[r2SCAN] Cs2KHgInTeS3 (No. 14), (100) surface (remark: perhaps lowered by a distortion): surface formation energy = 0.17 J m⁻²
[r2SCAN+rVV10] lead magnesium iodide (PbMgI4) (No. 10), (11-1) surface: surface formation energy = 0.22 J m⁻²
[r2SCAN] Ta2Ni21B6 (Fm-3m), (110) surface, no spin: surface formation energy = 2.75 J m⁻²
[r2SCAN] lanthanum actinium zirconium nitride (La7AcZr6N14) (No. 148), (0001) surface: surface formation energy = 1.14 J m⁻²
[r2SCAN] B23C18N23 (No. 8), (110) surface: surface formation energy = 0.69 J m⁻²
[r2SCAN] hafnium gallium carbide (Hf3GaC2) (No. 194), (10-11) surface: surface formation energy = 2.29 J m⁻²
[r2SCAN+rVV10] PaOI3 (Pnma), (101) surface: surface formation energy = 0.10 J m⁻²
[r2SCAN] Bi2Sc6N3S2 (No. 164), (0001) surface: surface formation energy = 0.06 J m⁻²
[r2SCAN] barium zinc oxide (Ba3ZnO4) (No. 25), (120) surface: surface formation energy = 0.80 J m⁻²
[r2SCAN+rVV10] LiSbTe2 (No. 164), (11-22) surface: surface formation energy = 0.41 J m⁻²
[r2SCAN+rVV10] lithium strontium gold oxide (LiSr10Au3O15) (No. 8), (001) surface (remark: may be polar): surface formation energy = 0.80 J m⁻²
[r2SCAN+rVV10] niobium sulfide (Nb3S4) (No. 58), (110) surface: surface formation energy = 1.44 J m⁻²